Calculated properties

We ran DFT-LDA on trigonal NbReSeTe3 [P3m1] (remark: doubtful: a missing or small moment may come from starting with too little spin, or none) and found that its highest spin magnetic moment among all atomic sites is 0.000 μ_B.